Computed values

| Crystal | Symmetry | Method | Result |
|---|---|---|---|
| Cu₄ZnGe₂ | P4/mmm | PBEsol | computed band-gap energy 0.00 eV |
| In₄N₃P | P4̄3m | PBEsol | E_form 0.08 eV atom⁻¹ |